Calculated properties

At the MS2 level, Hf2SnC MAX phase shows a unit cell dimension a of 3.311 angstrom and a unit cell dimension c of 14.417 angstrom. In the lab, it shows a = 3.32, c = 14.39 Å (211 MAX phase).